Within HSE06, Ge substituting for Ta in TaSi2 (space group P3112) (1 in 9) (remark: doubtful: it includes the strain energy of another functional's geometry) is found to have an energy of substitution of 5.1 eV.

Substitutional Ge on the O site (Ge_O) in ferroelectric lithium tantalate (space group R3c, no. 161) (1 in 24) was studied in r2SCAN, where its energy of substitution equals 9.8 eV.

Within r2SCAN, substitutional H on the O site (H_O) (next to 2 Mg and 4 Zn) in Mg2ZnO3 (space group I4/mmm, no. 139) (1 in 15) is found to have an energy of substitution of 6.5 eV.

Within PET-MAD-S 1.6 (machine-learned potential), substitutional Cd on the Ga site (Cd_Ga) in CuGaSiSe4 (space group I-4, no. 82) (1 in 5) is found to have an energy of substitution of 0.5 eV.

Zn substituting for Ag in Mg2La3Ag (space group P4/mmm) (1 in 4) was studied in r2SCAN, where its energy of substitution equals 0.0 eV.

Within SG4, substitutional Ag on the In site (Ag_In) (site 1 of 3) in Y2PdIn8 (space group P4/mmm, no. 123) (1 in 24) (remark: doubtful: it includes the strain energy of another functional's geometry) is found to have an energy of substitution of 0.2 eV.

Substitutional Be on the Al site (Be_Al) (next to 3 C) in Al8C3N4 (space group R-3m, no. 166) (1 in 24) was studied in PBEsol, where its energy of substitution equals 0.9 eV.

Substitutional Te on the In site (Te_In) in β-indium monoselenide (space group P63/mmc, no. 194) (1 in 16) was studied in r2SCAN+D3(BJ), where its energy of substitution equals 2.6 eV.

Within r2SCAN+SOC, Ga substituting for Au (14-fold site) in Ca3ScAu4 (space group P4/mmm) (1 in 16) (remark: doubtful: it includes the strain energy of another functional's geometry) is found to have an energy of substitution of 0.7 eV.

Within LDA, substitutional Zr on the Te site (Zr_Te) (6-fold site) in Te4O9 (space group R-3, no. 148) (1 in 8) (remark: doubtful: it includes the strain energy of another functional's geometry) is found to have an energy of substitution of -4.2 eV.

Substitutional Au on the Pb site (Au_Pb) in PZO (PbZrO3) (space group Imma, no. 74) (1 in 8) was studied in PBEsol, where its energy of substitution equals 4.4 eV.

Within N12, substitutional Si on the As site (Si_As) (next to 1 As) in ordered In0.5Al0.5As (space group Amm2, no. 38) (1 in 18) (remark: doubtful: it includes the strain energy of another functional's geometry) is found to have an energy of substitution of 0.2 eV.

Within WC, Zn substituting for Hg (site 2 of 2) in CdHgTe2 (space group P3m1) (1 in 8) (remark: doubtful: it includes the strain energy of another functional's geometry) is found to have an energy of substitution of -0.2 eV.

P substituting for S in Lu2S2Te (space group Immm) (1 in 10) was studied in HSE06 (remark: doubtful: it includes the strain energy of another functional's geometry), where its energy of substitution equals 3.2 eV.

Within vdW-DF-cx, substitutional Mo on the W site (Mo_W) (site 2 of 2) in WIrRh2 (space group Amm2, no. 38) (1 in 8) (remark: doubtful: it includes the strain energy of another functional's geometry) is found to have an energy of substitution of 0.1 eV.

Within optB88-vdW, substitutional P on the N site (P_N) in Ga4NAs2Sb (space group I-4, no. 82) (1 in 4) (remark: doubtful: it includes the strain energy of another functional's geometry) is found to have an energy of substitution of -0.2 eV.